tetragonal YMgAl$_{2}$ (space group P4/mmm, no. 123) was studied in DFT (r2SCAN), where its DOS at the Fermi level equals 0.28 per eV per atom.
Within r2SCAN+rVV10, Tl3PaI2Br6 (space group C2/m) is found to have a Bader volume averaged over Tl sites of 34.4 Å³, a Bader volume averaged over Pa sites of 19.0 Å³, a Bader volume averaged over I sites of 56.7 Å³ and a Bader volume averaged over Br sites of 38.1 Å³.
RbTiSnCl6 (space group C2) was studied in hybrid DFT (HSE06), where its calculated band gap equals 2.72 eV.
cubic Cu$_{3}$Ni$_{4}$ZrO$_{12}$ (space group Im-3, no. 204) was studied in r2SCAN+U, where its average Cu Bader charge equals 1.25 e, its average Ni Bader charge equals 1.48 e, its average Zr Bader charge equals 2.65 e and its average O Bader charge equals -1.03 e.
Within DFT (r2SCAN), hexagonal Rh$_{2}$ZrSb (space group P6$_{3}$/mmc, no. 194) is found to have a 450 nm reflectance of 51 %, a 550 nm reflectance of 40 %, a 633 nm reflectance of 43 % and a 650 nm reflectance of 45 %.
trigonal Ba$_{3}$Fe$_{2}$ZrO$_{9}$ (space group P-3m1, no. 164) was studied in r2SCAN+U, where its 5d-projected local density of states at the Fermi level per eV per barium atom equals 0.002, its 3d-projected local density of states at the Fermi level per eV per iron atom equals 0.073, its 4d-projected local density of states at the Fermi level per eV per zirconium atom equals 0.013 and its 2p-projected local density of states at the Fermi level per eV per oxygen atom equals 0.11.
tetragonal CrAu$_{6}$Zn (space group P4/mmm, no. 123) was studied in DFT (r2SCAN), where its magnitude of the Zn quadrupole coupling constant equals 0.694 MHz and its highest NQR transition frequency for Zn equals 0.208 MHz.
Within DFT (r2SCAN), orthorhombic Rh$_{5}$In$_{6}$ (space group Immm, no. 71) is found to have an Im ε$_{inter}$ at ħω = 3 eV of 9.2 and an Im ε$_{inter}$ at ħω = 5 eV of 8.7.
Within r2SCAN+rVV10, rhombohedral zirconium disulphide (ZrS$_{2}$) (space group R-3m, no. 166) is found to have a m$_{e}$* of 0.64 m₀.
CaPd2Ge2 (space group I4/mmm) was studied in DFT (r2SCAN), where its Im ε$_{inter}$ at ħω = 0.5 eV equals 49, its Im ε$_{inter}$ at ħω = 0.75 eV equals 34, its Im ε$_{inter}$ at ħω = 1 eV equals 20, its Im ε$_{inter}$ at ħω = 1.25 eV equals 16, its Im ε$_{inter}$ at ħω = 1.5 eV equals 13 and its Im ε$_{inter}$ at ħω = 2 eV equals 10.
Within DFT (r2SCAN), Li4GdTcO6 (space group C2) is found to have a heat of formation of -2.30 eV/atom.
Within r2SCAN+rVV10, TlNpBr6 (space group C2/m) is found to have a mean atomic volume of 35.4 Å³ per atom.
Within r2SCAN+rVV10, monoclinic Tl$_{4}$CrSe$_{4}$ (space group C2/m, no. 12) is found to have a density of states at the Fermi energy including spin-orbit interaction of 0.29 per eV per atom.
monoclinic Sr$_{5}$Pd$_{2}$Zn$_{5}$ (space group C2/m, no. 12) was studied in DFT (r2SCAN), where its main component V$_{zz}$ of the EFG tensor at Pd equals 5.95 ×10²¹ V/m², its (V$_{xx}$ − V$_{yy}$)/V$_{zz}$ at the Pd site equals 0.14, its magnitude of the Pd quadrupole coupling constant equals 94.9 MHz and its highest NQR transition frequency for Pd equals 28.4 MHz.
orthorhombic LuZn$_{2}$ (space group Imma, no. 74) was studied in DFT (r2SCAN), where its heat of formation equals -0.42 eV/atom.
Within DFT (r2SCAN), monoclinic Sc$_{6}$GeAs$_{3}$P$_{2}$ (space group C2/m, no. 12) is found to have a calculated band gap of 0.00 eV.
cubic Ti$_{3}$Ni (space group Pm-3n, no. 223) was studied in DFT (r2SCAN), where its Bader volume averaged over Ti sites equals 12.9 Å³ and its Bader volume averaged over Ni sites equals 21.2 Å³.
Within r2SCAN+U, SrNi2V2O8 (space group R-3) is found to have a largest spin magnetic moment in an atom-centered sphere of 1.68 μB.
tetragonal Sr$_{5}$Cu$_{2}$O$_{8}$ (space group I4/mmm, no. 139) was studied in DFT (r2SCAN), where its per-atom electron population of the occupied Cu(3d) states equals 9.0, its barycentre of the filled part of the Cu 3d band referenced to the valence band edge E$_{v}$ equals -3.16 eV, its per-atom electron population of the occupied O(2p) states equals 5.2 and its barycentre of the filled part of the O 2p band referenced to the valence band edge E$_{v}$ equals -1.83 eV.
Within DFT (r2SCAN), AmP2O7 (space group Pca21) is found to have an average Am Bader charge of 2.62 e, an average P Bader charge of 3.90 e and an average O Bader charge of -1.49 e.
Within DFT (r2SCAN), orthorhombic Cs$_{2}$CmNb$_{2}$O$_{7}$ (space group Cmcm, no. 63) is found to have an abs(m$_{s}$) on Cm (SOC) of 6.26 μB.
Within r2SCAN+U, AcVO3 (space group Imma) is found to have an average Ac Bader charge of 2.26 e, an average V Bader charge of 1.92 e and an average O Bader charge of -1.40 e.
orthorhombic MgInTiS$_{4}$ (space group Imma, no. 74) was studied in DFT (r2SCAN), where its average Mg Bader charge equals 1.68 e, its average In Bader charge equals 1.46 e, its average Ti Bader charge equals 1.76 e and its average S Bader charge equals -1.23 e.
trigonal RaCaFe$_{4}$O$_{8}$ (space group P-31m, no. 162) was studied in r2SCAN+U, where its VB1–VB2 splitting in the spin channel of the VBM equals 0.00 eV.